LiScSTe (P3m1, No. 156); MACE-MPA-0 (machine-learned potential); bulk modulus: 47 GPa
Ta₂NbPd (P4/mmm, No. 123); PBEsol; bulk modulus: 214 GPa